We ran DFT-r2SCAN on the (101) surface of scheelite-type ZrGeO4 (remark: about 1.4 eV more on a face of like energy) and found that its semilocal ionisation energy is 6.80 eV and its semilocal electron affinity is 2.20 eV.

We ran DFT-r2SCAN on the dilute limit of Se doping in monoclinic Hf5TaC4 in C2/m and found that its heat of solution of Se on C's site is -0.52 eV, its heat of solution of Se on C's site at saturation is 2.33 eV and its change of volume by one atom of Se on C's site is 15.4 Å³.

When BaAg2Te2 in Pnma is calculated with HSE06 with spin-orbit coupling where it matters, averaged at 300 K, over all directions, the mean hole mass in HSE06 is 0.44 mₑ.

We ran r2SCAN+U on orthorhombic SrMnO2I in Cmcm and found that its shear modulus is 25 GPa and its Young's modulus is 64 GPa.